First-principles data

SnTiSr2O6 (space group Pmm2, #25) / r2SCAN meta-GGA / computed smallest direct gap 3.370 eV
cubic BaTiO3 (space group Pm-3m) / PBE0 / computed smallest direct gap 4.021 eV; vs measured: band gap = 3.41 eV (thermal gap from high-temperature equilibrium conductivity (above 600 C), conductivity minimum vs PO2)